Calculated properties

According to r2SCAN meta-GGA, ScMg8Pt6 [R-3] has a position of the reflectivity dip of 570 nm and a reflectivity at the bottom of the spectral dip of 51 %.